Formula	Space group	Case	Theory	Remark	Result	expt.
hcp titanium	-	(10-10) plane strained biaxially by -0.8%	LDA	-	N(E) within ~0.2 eV of E_F 1.058 states/eV per atom; mean magnitude of the group velocity on the Fermi surface 2.577 10⁵ m/s; E(ε) − E(0) 1.890 meV atom⁻¹; average in-plane normal stress (+ tensile, − compressive) -1.531 GPa	-
NbTiV2Si4	Pmmm	-	r²SCAN	doubtful: it includes the strain energy of another functional's geometry	formation energy per atom -0.36 eV per atom	-
Rh2TiW	#123	(001) plane strained biaxially by -0.8%	GGA-PBEsol	-	calculated electronic band gap 0.00 eV	-
O6PbSc2Sn	#148	-	GGA-PBE	-	volume per atom 14.6 Å³/atom	-
ScBi2FeO6	R3	-	HSEsol	not the ground state	magnetization M 0.50 Bohr magnetons per atom	-
N5Nb3TaV	#8	(001) plane strained biaxially by -3.6%, remaining dimensions unchanged	r²SCAN	-	calculated electronic band gap 0.00 eV	-
AsGa3P2	#156	-	GGA-PBEsol	-	volume per atom 20.9 Å³/atom	-
Ba2FeTaO6	P4/mmm	spins alternating (110) planes	GGA-PBE	-	mass density 7.258 g/cm^3; mean nearest-neighbour distance 2.166 Å	-
ordered Co2Hf0.5Ti0.5Si2	#65	-	RPBE	-	volume per atom 13.4 Å³/atom	-
SbSI (antimony sulfoiodide)	#62	-	LDA	-	calculated minimum direct band gap 1.541 eV	smallest direct gap = 1.88 eV (paraelectric, along c, 298 K, E parallel to c, absorption edge)
SrFe2HfO6	R32	-	GGA-PBEsol	-	N(E) within ~0.2 eV of E_F 0.419 states/eV per atom; spin polarisation in the vicinity of the Fermi level -76.00 %; largest atomic spin magnetic moment 2.585 μB	-
GeN2OSi	#8	(001) plane strained biaxially by +3%, remaining dimensions unchanged	LDA	-	mean nearest-neighbour distance 1.719 Å; shortest Si–neighbor distance in the first coordination shell 1.652 Å; distance from Si to its farthest first-shell neighbor 1.764 Å	-